Pt2Pd7 (space group P-31m) was studied in DFT (r2SCAN), where its volume equals 15.0 Å³/atom.
Neutral antisite Zn on the Hf sublattice (Zn_Hf) in HfPd5Zn (space group P4/mmm) (28-atom supercell, referenced to the pure elements) was studied in DFT (PBEsol), where its formation energy equals 2.79 eV.